Computed values

Pt3B [Pnma] / WC / mean density of states in a window of roughly ±0.4 eV centred on E_F: 0.506 states/eV per atom